{"compound": "Cu3PSeS3", "space_group": "#31", "system": "hydrogen at an interstitial site", "method": "r²SCAN+rVV10, against HSE06's band edges", "donor CTL below the CB minimum [eV]": 1.07, "energy of the defect's acceptor level (E_VBM = 0) [eV]": 0.81, "deepest defect transition level, from the nearer of the VBM and CBM [eV]": 0.81}
{"compound": "Sr4Ti4Ge5O22", "space_group": "P21/c", "system": "V on Ge's site", "method": "r²SCAN, against HSE06's band edges", "donor CTL below the CB minimum [eV]": 0.92, "V defect level depth (deepest level) [eV]": 0.92}
{"compound": "LiCu2MgAlTe4", "space_group": "Pnma", "system": "interstitial H", "method": "r²SCAN, against HSE06's band edges", "donor CTL below the CB minimum [eV]": 1.54, "energy of the defect's acceptor level (E_VBM = 0) [eV]": 0.55, "deepest defect transition level, from the nearer of the VBM and CBM [eV]": 0.55, "E_f(H_i⁺, EF = E_VBM) [eV]": 1.29}
{"compound": "Al2Ge2O7", "space_group": "C2/c", "system": "interstitial H", "method": "r²SCAN, against HSE06's band edges", "donor CTL below the CB minimum [eV]": 1.21, "energy of the defect's acceptor level (E_VBM = 0) [eV]": 4.41, "deepest defect transition level, from the nearer of the VBM and CBM [eV]": 1.21, "formation energy of H_i⁺ at the VBM relative to H2 gas [eV]": -2.29}
{"compound": "orthorhombic BeSiN2", "space_group": "Pna21", "system": "interstitial Be", "method": "r²SCAN, against HSE06's band edges", "donor CTL below the CB minimum [eV]": 1.88, "deepest defect transition level, from the nearer of the VBM and CBM [eV]": 2.46}
{"compound": "wurtzite MgTe", "system": "antimony incorporated on the tellurium sublattice", "method": "r²SCAN, against HSE06's band edges", "donor CTL below the CB minimum [eV]": 2.67, "acceptor transition level of the dopant relative to the valence-band maximum [eV]": 1.16, "deepest defect transition level, from the nearer of the VBM and CBM [eV]": 1.16}
{"compound": "Ca4Ba3H12Cl2", "space_group": "#174", "system": "sodium incorporated on the calcium sublattice", "method": "r²SCAN, against HSE06's band edges", "donor CTL below the CB minimum [eV]": 1.71, "energy of the defect's acceptor level (E_VBM = 0) [eV]": 2.17, "deepest defect transition level, from the nearer of the VBM and CBM [eV]": 1.71}
{"compound": "AlNdSrGeO6", "space_group": "#84", "system": "ruthenium at an interstitial site", "method": "r²SCAN, against HSE06's band edges", "remark": "4f levels left out", "donor CTL below the CB minimum [eV]": 2.41, "deepest defect transition level, from the nearer of the VBM and CBM [eV]": 2.41}